{"compound": "4H-SiC", "system": "complex formed by a missing silicon atom and a substitutional oxygen impurity at the carbon site, 4H polytype, charge 0, spin 1, on the hexagonal site of C and the quasi-cubic site of Si, about Cs symmetry, nucleus: C with 3 Si at 1.82 to 1.84 Å, with the most spin, mean of 2 alike", "method": "r2SCAN on HSE06 geometries", "remark": "in a test radical the isotropic part was over 25% off the all-electron value", "isotropic ¹³C hyperfine coupling constant [MHz]": 80.0, "b(¹³C) (where A∥ = a + 2b) [MHz]": 25.4}
{"compound": "the gas-phase dissociative ionization e⁻ + SiEt(OMe)2 → Si(OMe)2⁺ + C2H5 + 2 e⁻", "method": "B2GP-PLYP-D3(BJ)//ωB97X-D3(BJ)", "remark": "not checked against measurements", "reaction threshold energy from thermochemistry at 0 K [eV]": 9.93}
{"compound": "I_Ta in Ta(110) (site depth 2.2 Å)", "method": "BEEF-vdW on rescaled rev-vdW-DF2 geometries", "remark": "the same calculation in rev-vdW-DF2 missed its lab check on pure metals", "ΔE for host + HI(g) → host with I replacing one Ta + ½ H2(g) + Ta(s) [eV]": 2.69, "E_seg (vs. equivalent site 4.6 Å deep, negative when this site is preferred) [eV]": 0.60}
{"compound": "the gas-phase dissociative ionization e⁻ + nPrOH → nPr⁺ (rearranged) + OH + 2 e⁻", "system": "parent molecule: 1-propanol", "method": "ωB97M-V//ωB97X-D3(BJ)", "reaction threshold energy from thermochemistry at 0 K [eV]": 11.06}
{"compound": "amorphous SiO2 with 4.1 OH per 100 Å² of surface", "system": "reaction [C2H3O2]* + Ru(PhEt)(Et-chd) → [C2H3O2]Ru(PhEt)* + Et-chd (Ru(PhEt)(Et-chd) = (1-ethyl-1,4-cyclohexadiene)(ethylbenzene)ruthenium) at a full inhibitor layer of acetic acid (bound by AcOH + OH* → C2H3O2* + H2O; 3.4 per nm²), 1.45 nm² supercell", "method": "HSE06-D3(BJ)//r2SCAN+rVV10", "remark": "not checked against measurements; from a constrained structure, not a true saddle; one patch of a glass that a learned potential made; the products lie above the transition state; the slab has a lower form", "TS energy relative to separated reactants [eV]": 1.53}
{"compound": "gas-phase reaction Si(CH3)3(NHSi(CH3)3) + Si(OH)(NH2)3 → Si(CH3)3(OSi(NH2)3) + Si(CH3)3(NH2)", "system": "second reactant: a molecular model of a silanol on nitride; surface modeled: silicon nitride", "method": "ωB97M-V//ωB97X-D3(BJ)", "remark": "not checked against measurements", "enthalpy of activation at 298 K (singlet pathway, from separated reactants) [kJ mol⁻¹]": 84.0}
{"compound": "SiCl4 on clean TiC(100)", "system": "intact molecule, surface coverage 0.82 nm^-2", "method": "vdW-DF2", "remark": "the same calculation in r2SCAN+rVV10 missed its lab check", "E_ads (negative for stable adsorption) [eV]": -0.91}
{"compound": "SiO2 on (110) silicon", "system": "Si dangling bond (backed by three Si, a centre of the Pb family) near the interface, 0.7 Å into the Si from interface 2, total charge 0, reaction: Si• + HF → Si-F + H", "method": "DFT (r2SCAN)", "remark": "one path at one site in one model; the released atom ends up bonded, not free; an end point may not be fully relaxed; more than one step, with one saddle converged; not checked against measurements", "E_a,rev [eV]": 1.04}
{"compound": "wurtzite GaN", "space_group": "P63mc", "system": "substitutional chlorine impurity at the nitrogen site, defect charge +2, conc. 1E20 cm-3, w/o free-carrier scattering, directional avg.", "method": "r2SCAN + T-matrix and Boltzmann transport", "remark": "this method missed its lab check on dopants that give free carriers; the defect's scattering is probably a little low", "suppression of the phonon thermal conductivity at room temperature [%]": 50, "1/κ_defective − 1/κ_pristine at room temperature [m K/kW]": 4.2}
{"compound": "substitutional N at the O site in a-InGaZnO with In:Ga:Zn = 2:1:2", "system": "O site with Ga–O = 1.80 Å, Zn–O = 1.96 Å and In–O = 2.10 Å before defect formation", "method": "HSE06 (relaxed in HSE06)", "remark": "a learned potential made the glass; not checked against measurements, and a related check on crystals missed; one site in one model", "(1+/0) thermodynamic transition level below the conduction band edge [eV]": 1.21, "(0/1-) thermodynamic transition level below the conduction band edge [eV]": 0.54, "(1+/1-) thermodynamic transition level above the valence band edge [eV]": 1.42, "(1+/0) thermodynamic transition level above the valence band edge [eV]": 1.09, "(0/1-) thermodynamic transition level above the valence band edge [eV]": 1.76}
{"compound": "Al-doped HfO2/SiO2 on Si(001)", "system": "O atom (bonded to 1 Si at 1.63 Å and 2 Hf at 2.20 to 2.24 Å; 0.6 Å into the amorphous SiO2 from the SiO2/HfO2 interface nearest the channel's lower face) in a stack", "method": "hybrid DFT (HSE06)", "remark": "one small model of the interface", "ground-state IAO charge of O [e]": -0.85}
{"compound": "Ru(0001)-(2×2) with 0.25 ML of O in hcp sites", "system": "surface O atom (bonded to 3 Ru, and to Si of the adsorbate; 0.4 Å above the adsorbate-free surface's top heavy atom) beside the adsorbed product of the step SiMe3(NMe2) → SiMe3* + NMe2*, at a coverage of 0.99/nm²", "method": "RPBE ΔSCF on r2SCAN+rVV10 geometries", "remark": "its lab check passed, but had no case like this; the product may have lower forms", "Fermi-referenced O 1s XPS binding energy calibrated to a single measured peak [eV]": 530.79}
{"compound": "P42/nmc tetragonal ZrO2, Zn on 3.12% of cation sites, compensating O vacancies on 1.56% of O sites", "system": "σ = 0, single SQS configuration, Zr31ZnO63", "method": "r2SCAN+rVV10", "remark": "not checked against measurements", "VRH bulk modulus [GPa]": 182, "VRH shear modulus [GPa]": 70}
{"compound": "V_O+H complex in a-InZnO with In:Zn = 1:2", "method": "DFT (r2SCAN)", "remark": "a learned potential made the glass; not checked against measurements", "site-to-site variation (standard deviation) of the reaction energy per H, vacancy (q = 0) filled from H2 gas to give the filled vacancy (q = +1), Fermi level at CBM [eV]": 0.33, "site-to-site variation (standard deviation) of the reaction energy per H, vacancy (q = +2) filled from H2 gas to give the filled vacancy (q = +1), Fermi level at CBM [eV]": 0.39}
{"compound": "Sc5Ge3", "space_group": "P63/mcm", "system": "r2SCAN-optimized geometry", "method": "LAK + Boltzmann transport with a constant mean free path", "remark": "not checked against measurements", "transverse orbital magnetoresistance ratio averaged over three axes for field times mean free path of 100 T nm [%]": 2.1, "transverse orbital magnetoresistance ratio averaged over three axes for field times mean free path of 1000 T nm [%]": 47, "orbital contribution to the longitudinal magnetoresistance at Bλ = 100 T nm, averaged over x, y and z [%]": 0.73, "orbital contribution to the longitudinal magnetoresistance at Bλ = 1000 T nm, averaged over x, y and z [%]": 14}
{"compound": "V_O + 2 F near the a-HfO2/a-InGa3Zn2O8 interface", "system": "d_int = 1.4 Å (in a-InGa3Zn2O8, from interface #1)", "method": "HISS", "remark": "one site in one model; includes a wider rearrangement of the stack; a lower structure may be missing; not checked against measurements", "reaction energy of passivation with F2 as the atomic reservoir, E_F at midgap of amorphous InGa3Zn2O8 (negative if exothermic) [eV]": -3.85, "passivation energy, 2 HF in and H2 out, exothermic < 0, Fermi level at amorphous InGa3Zn2O8 mid-gap [eV]": 2.23}
{"compound": "the reaction SiH3Cl* → SiH2Cl* + H* on Ni/Si-terminated NiSi(111) precovered with 2.6 Si per nm²", "system": "1.16 nm² cell", "method": "harmonic transition-state theory on rev-vdW-DF2", "remark": "this method missed its lab check on clean surfaces' barriers", "log10 k_f(200 °C) in s⁻¹": 8.7, "log10 k_f(300 °C) in s⁻¹": 9.2, "log10 k_f(400 °C) in s⁻¹": 9.5, "log10 of the backward rate constant in site⁻¹ s⁻¹ at 300 °C and unit coverages": 3.9, "log10 of the reactive sticking coefficient at 300 °C": -3.1}
{"compound": "antipolar Pbca HfO2 (100) slab in vacuum (6 cation layers)", "system": "indexing cell 10.0 Å × 5.2 Å × 5.0 Å, O-to-NH substitution density of 1 per 26 Å² per side", "method": "one-shot HSE06 on r2SCAN+rVV10 orbitals and geometries", "remark": "not checked against measurements; sensitive to the arrangement of H; the k-mesh can miss a band edge", "two-surface average ionization energy (IE) [eV]": 6.35, "EA (average of both surfaces) [eV]": 2.04, "calculated VBM–CBM gap (counting any surface states) [eV]": 4.31}
{"compound": "gas-phase electron–IrH2Cl collision process yielding the IrH2⁺ fragment ion, a neutral Cl atom and 2 free electrons", "method": "PBE0-D3(BJ)//ωB97X-D3(BJ)", "remark": "not checked against measurements", "reaction threshold energy from thermochemistry at 0 K [eV]": 12.19}
{"compound": "amorphous indium-zinc oxide (2:1 In:Zn)", "system": "O atom (bonded to 4 In and 1 Zn at 2.09 to 2.51 Å), non-defective cell, melt-quench realization 1", "method": "HSE06 on r2SCAN geometries", "remark": "such values missed their lab check; a learned potential made the glass", "¹⁷O quadrupolar coupling constant C_Q [MHz]": 1.79}
{"compound": "the gas-phase dissociation MeNHNH2⁺ → CH3NHNH + H⁺", "system": "parent molecule: methylhydrazine", "method": "ωB97M-V//ωB97X-D3(BJ)", "remark": "not checked against measurements", "0 K dissociation energy [eV]": 9.36}
{"compound": "Al adatom on the Al termination of I4/mmm-Al4Ca(101)", "system": "unreconstructed, termination with the lowest surface energy", "method": "r2SCAN + transition-state theory with r2SCAN vibrations", "remark": "this method missed its lab check on pure metals' adatoms; this ideal face wouldn't be stable in equilibrium", "log10 of the defect diffusivity perpendicular to [010] in cm²/s at 300 °C": -9.4}
{"compound": "gas-phase reaction Zn(N(CH3)2)(C2H5) → ZnH(C2H5) + CH3NCH2", "method": "transition-state theory on CCSD(T)//PBE0-D3(BJ) with Lindemann falloff", "remark": "the same calculation in ωB97M-V missed its lab check on main-group rates", "log10 k(T, p) in s⁻¹ for T = 300 °C, p = 100 Pa, bath gas N2": -3.0}
{"compound": "SiH2* on Si-terminated t-MoSi2(112)", "method": "RPBE//rev-vdW-DF2", "remark": "the same calculation in rev-vdW-DF2 missed its lab check", "ΔE_f [SiH4(g)/H2(g) reference] [eV]": -0.24}